sphalerite-type ZnS(110) with one H$_2$S for each top-layer Zn, one third of them dissociated into SH and H, surface Zn atom (bonded to 3 S, and to S of the adsorbate; 2.1 Å below the adsorbate-free surface's top heavy atom) beside reacted EtSH (bonded to the surface, from which H2S came loose), surface coverage 0.82 nm⁻²
functional: r²SCAN+rVV10
remark: the surface is metastable, as it has a lower form; other products may be lower
smallest bonded Zn–S distance: 2.29 Å
distance from Zn to its farthest bonded S neighbor: 2.34 Å
Zn–S bond length to the adsorbate: 2.44 Å